Crystal  Space group  System  observed  Functional  Calculated energy band gap [eV]
BiClF2  P4/mmm  -  -  GLLB-SC  3.37
CrBr2Cl  -  2D slab  -  HSEsol  3.40
γ-caesium lead iodide  -  -  -  PBE0  3.96
Si5C3SnGe  Cm  -  -  SCAN  0.00
NbWS3Se  C2/m  2D slab, 1-layer slab  -  vdW-DF2  0.00
La4Sc3InO12  P-1  -  -  DFT-HSE06  6.02
titania  -  (001)-cut slab, thickness t ≈ 14 Å  -  DFT-HSE06  4.12
α-gallia(0001) surface  -  6.7 Å thick  bulk Ga2O3 (α, corundum, R-3c): band gap 5.1 eV  DFT-PBEsol  3.11